Computed values

BiTe6Tl9 in I4/m by r²SCAN+rVV10 => energy of formation -0.4 eV per atom
Mg2SiB2 in P-6m2 by r2SCAN => volume 13 Å³ per atom
ZrSn3O8 in Pmn21 by r2SCAN => theoretical band gap 2.1 eV
HgMn2NiO6 in R3 by r²SCAN+DMFT at 600 K with no U on the anions, paramagnetic, at long wavelengths => long-wave refractive index by DMFT 2.62